Simulation summary

An O atom (bonded to 1 In, 1 Ga and 1 Zn; 3.62 Å from the defect) at an O vacancy holding one H (charge -1; as H on metal; the missing O was bonded to 1 In, 1 Ga and 2 Zn; nearest metals Zn at 1.9 Å, Ga at 1.9 Å, In at 2.3 Å, Zn at 2.4 Å and Ga at 3.5 Å) in amorphous InGaZnO4 of low density (5.53 g/cm³) was studied in DFT-r2SCAN (remark: not checked against measurements; a learned potential made the glass; it may ionize in a larger cell; metals trap two of the electrons, and in HSE06 such forms are almost never as stable as charge +1; without the cell's charged background, about 0.2 eV higher per unit of positive charge; with the core hole its sign may differ), where its initial-state ΔBE(O 1s) vs. the O mean in the defect-free film equals -0.29 eV and its initial-state ΔBE(O 1s) vs. the same atom without the defect equals -0.08 eV.